Task: estimate the r²SCAN result for Zr3B4N [P-6m2].
Answer: formation energy -1.26 eV per atom

Task: estimate the HSE06 result for PbZnTe<sub>2</sub> [R3m].
Answer: formation energy -0.47 eV per atom

Task: estimate the HSE06+D3 result for Ca<sub>3</sub>SnTe<sub>2</sub>Br<sub>4</sub> [R3m].
Answer: formation energy -1.77 eV per atom

Q: What does r2SCAN+rVV10 give for SrCuPH [P4/nmm]?
A: The formation energy is -0.67 eV per atom.

Task: estimate the r²SCAN result for Nb<sub>7</sub>Si<sub>2</sub>N<sub>10</sub> [P6<sub>3</sub>/mmc].
Answer: formation energy -1.27 eV per atom

Q: What does r²SCAN give for Ba<sub>2</sub>TaNb<sub>4</sub>O<sub>9</sub> [P4/mmm]?
A: The formation energy is -2.84 eV per atom.

Task: estimate the r²SCAN result for GdSbSiO<sub>6</sub> [P312].
Answer: formation energy -2.67 eV per atom

Task: estimate the r2SCAN+rVV10 result for CuAuGaAlTe4 [I-4].
Answer: formation energy -0.31 eV per atom

Q: What does r2SCAN+rVV10 give for K2Nd3Te2Se2S [R3m]?
A: The formation energy is -1.92 eV per atom.

Task: estimate the HSE06+D3 result for Al<sub>4</sub>GeP<sub>4</sub>S [P3m1].
Answer: formation energy -0.59 eV per atom

Q: What does r2SCAN+D4 give for silver iodide [P3<sub>2</sub>21]?
A: The formation energy is -0.26 eV per atom.
In experiments on AgI (phase not stated), the formation enthalpy is -62.38 kJ/mol (298 K).

Task: estimate the r²SCAN result for Cu<sub>2</sub>GaBS<sub>4</sub> [I-4].
Answer: formation energy -0.57 eV per atom

Task: estimate the r2SCAN+D4 result for Cd<sub>5</sub>Bi<sub>2</sub> [R-3m].
Answer: formation energy 0.09 eV per atom

Task: estimate the r2SCAN+U result for BiCoNbO<sub>5</sub> [Pbam].
Answer: formation energy -2.09 eV per atom

Task: estimate the HSE06 result for silicon difluoride [Cmcm].
Answer: formation energy -2.56 eV per atom

Task: estimate the HSE06 result for ZnTiWO<sub>6</sub> [P1].
Answer: formation energy -2.31 eV per atom